bare Ir(111) surface, surface Ir atom (bonded to 9 Ir, and to Mo of the adsorbate; 0.2 Å above the adsorbate-free surface's top heavy atom; one of 2 alike) beside the adsorbed product of the step MoCl4* → MoCl3* + Cl* (earlier: MoCl5 dissociates at its bond to Cl), coverage 0.98 per nm² / RPBE ΔSCF on r2SCAN+rVV10 geometries (remark: its lab check passed, but had no case like this; the product may have lower forms) / Ir 4f7/2 core-level binding energy relative to EF (calibrated against one experimental peak): 60.64 eV / Ir 4f7/2 BE shift from the substrate signal: -0.16 eV